Computed values

According to transition-state theory on ωB97M-V//r2SCAN+rVV10, bis(ethylcyclopentadienyl)ruthenium adsorbed on a full inhibitor layer of butylphosphonic acid (bound by BuPO3H2 + OH* → PC4H10O3* + H2O; 4.5 per nm²) on hydroxylated monoclinic ZrO₂ (1̄11) surface with a bridging OH density of 4.5 nm⁻² (lateral cell area 1.33 nm², under 10 Pa of gas) (remark: not checked against measurements; the reference layer relaxed to a lower form; with estimated vibrations) has a log10 of the equilibrium fractional coverage by the intact molecule, ignoring reactions (250 °C) of -5.8.
According to transition-state theory on HSE06-D3(BJ)//r2SCAN+rVV10, MoCl5 adsorbed on a full inhibitor layer of trichloro(propyl)silane (bound by Si(nPr)Cl3 + H* → SiC3H7Cl2* + HCl; 2.7 per nm²) on amorphous Al2O3 with 7.2 OH per nm² (1.11 nm² cell, gas at 10 Pa) (remark: not checked against measurements; one patch of a glass that a learned potential made; the slab has a lower form; with estimated vibrations) has a log10 of the equilibrium fractional coverage by the intact molecule, ignoring reactions (400 °C) of -5.7.
According to transition-state theory on r2SCAN+rVV10, (ethylcyclopentadienyl)(pyrrolyl)ruthenium adsorbed on a full inhibitor layer of bis(dimethylamino)dimethylsilane (bound by SiMe2(NMe2)2 + H* → SiC4H12N* + C2H7N; 2.1 per nm²) on amorphous SiO₂ surface with an OH density of 4.1 nm⁻² (lateral cell area 1.45 nm², under 10 Pa of gas) (remark: not checked against measurements; one patch of a glass that a learned potential made; the slab has a lower form; with estimated vibrations) has a log10 of the equilibrium fractional coverage by the intact molecule, ignoring reactions (250 °C) of -8.4.
According to transition-state theory on optB88-vdW//r2SCAN+rVV10, methoxo(methyl)bis(methylcyclopentadienyl)hafnium adsorbed on a full inhibitor layer of pyridine (bound by pyridine → C5H4N* + ½ H2; 4.7 per nm²) on bare tungsten(110) (lateral cell area 1.48 nm², under 10 Pa of gas) (remark: not checked against measurements; with estimated vibrations) has a log10 of the equilibrium fractional coverage by the intact molecule, ignoring reactions (250 °C) of -7.3.
At the transition-state theory on rev-vdW-DF2//r2SCAN+rVV10 level, bis(ethylcyclopentadienyl)ruthenium adsorbed on a full inhibitor layer of aniline (bound by aniline + OH* → C6H6N* + H2O; 2.7 per nm²) on amorphous TiO2 with 4.1 OH per nm² (1.46 nm² cell, gas at 10 Pa) (remark: not checked against measurements; one patch of a glass that a learned potential made; with estimated vibrations) shows a log10 of the equilibrium fractional coverage by the intact molecule, ignoring reactions (250 °C) of -5.3.
At the transition-state theory on optB88-vdW//r2SCAN+rVV10 level, tris(acetylacetonato)ruthenium adsorbed on amorphous WO₃ surface bearing 4.1 OH groups per square nanometer, a model of the native oxide on W metal (lateral cell area 1.46 nm², under 10 Pa of gas) (remark: not checked against measurements; one patch of a glass that a learned potential made) shows a log10 of the equilibrium fractional coverage by the intact molecule, ignoring reactions (250 °C) of -0.2.
At the transition-state theory on optB88-vdW//r2SCAN+rVV10 level, MoO2Cl2 adsorbed on a full inhibitor layer of butylamine (bound by BuNH2 → C4H11N*; 1.7 per nm²), less one molecule per cell, on amorphous Si3N4 with 4.3 NH2 and 4.3 NH per nm² (1.16 nm² cell, gas at 10 Pa) (remark: not checked against measurements; one patch of a glass that a learned potential made; the slab has a lower form; with estimated vibrations) shows a log10 of the equilibrium fractional coverage by the intact molecule, ignoring reactions (400 °C) of -1.7.
At the transition-state theory on r2SCAN+rVV10 level, bis(2,4-dimethylpentadienyl)ruthenium adsorbed on a full inhibitor layer of butanethiol (bound by BuSH → C4H9S* + ½ H2; 5.7 per nm²) on bare Ru(0001) (1.57 nm² cell, gas at 10 Pa) (remark: not checked against measurements; with estimated vibrations) shows a log10 of the equilibrium fractional coverage by the intact molecule, ignoring reactions (250 °C) of -10.6.
At the transition-state theory on rev-vdW-DF2//r2SCAN+rVV10 level, bis(ethylcyclopentadienyl)ruthenium adsorbed on a full inhibitor layer of ethanol (bound by EtOH + OH* → C2H5O* + H2O; 5.6 per nm²), less one molecule per cell, on Cu₂O(100) surface bearing 5.6 bridging OH groups per nm², representing the native oxide of copper (lateral cell area 1.43 nm², under 10 Pa of gas) (remark: not checked against measurements; with estimated vibrations) shows a log10 of the equilibrium fractional coverage by the intact molecule, ignoring reactions (250 °C) of -9.6.
At the transition-state theory on HSE06-D3(BJ)//r2SCAN+rVV10 level, tetrakis(ethylmethylamido)hafnium adsorbed on AlN(0001) with θ(NH₂) = 0.75 and θ(NH₃) = 0.25 per top-layer Al atom (lateral cell area 1.00 nm², under 10 Pa of gas) (remark: not checked against measurements; crowded by its periodic images; the polar slab has an unscreened field) shows a log10 of the equilibrium fractional coverage by the intact molecule, ignoring reactions (250 °C) of -6.8.
According to transition-state theory on HSE06-D3(BJ)//r2SCAN+rVV10, SiCl4 adsorbed on Si(110), with one H on each top Si atom (1.25 nm² cell, gas at 10 Pa) (remark: not checked against measurements) has a log10 of the equilibrium fractional coverage by the intact molecule, ignoring reactions (250 °C) of -8.4.
According to transition-state theory on rev-vdW-DF2//r2SCAN+rVV10, HfCl4 adsorbed on a full inhibitor layer of aniline (bound by aniline + OH* → C6H6N* + H2O; 2.7 per nm²), less one molecule per cell, on native oxide of molybdenum, modeled as amorphous MoO₃ with 4.1 OH per nm² (lateral cell area 1.46 nm², under 10 Pa of gas) (remark: not checked against measurements; one patch of a glass that a learned potential made; with estimated vibrations) has a log10 of the equilibrium fractional coverage by the intact molecule, ignoring reactions (250 °C) of -2.7.
According to transition-state theory on r2SCAN+rVV10, tetrakis(dimethylamido)hafnium adsorbed on a full inhibitor layer of hexanethiol (bound by HexSH + OH* → C6H13S* + H2O; 4.2 per nm²) on amorphous HfO₂ surface with an OH density of 6.7 nm⁻² (lateral cell area 1.19 nm², under 10 Pa of gas) (remark: not checked against measurements; one patch of a glass that a learned potential made; with estimated vibrations) has a log10 of the equilibrium fractional coverage by the intact molecule, ignoring reactions (250 °C) of -8.9.
At the transition-state theory on r2SCAN+rVV10 level, bis(ethylcyclopentadienyl)ruthenium adsorbed on a full inhibitor layer of butanethiol (bound by BuSH → C4H9S* + ½ H2; 5.9 per nm²), less one molecule per cell, on bare molybdenum(110) (lateral cell area 1.54 nm², under 10 Pa of gas) (remark: not checked against measurements; with estimated vibrations) shows a log10 of the equilibrium fractional coverage by the intact molecule, ignoring reactions (250 °C) of -8.6.
According to transition-state theory on optB88-vdW//r2SCAN+rVV10, tetrakis(dimethylamido)hafnium adsorbed on a full inhibitor layer of pyrrole (bound by pyrrole → C4H4N* + ½ H2; 4.0 per nm²), less one molecule per cell, on bare copper(111) (lateral cell area 1.48 nm², under 10 Pa of gas) (remark: not checked against measurements; the inhibitors move aside, over an unknown barrier; with estimated vibrations) has a log10 of the equilibrium fractional coverage by the intact molecule, ignoring reactions (250 °C) of -6.2.
According to transition-state theory on rev-vdW-DF2//r2SCAN+rVV10, benzaldehyde adsorbed on clean TiN (100) facet (lateral cell area 1.16 nm², under 10 Pa of gas) (remark: not checked against measurements) has a log10 of the equilibrium fractional coverage by the intact molecule, ignoring reactions (250 °C) of 0.0.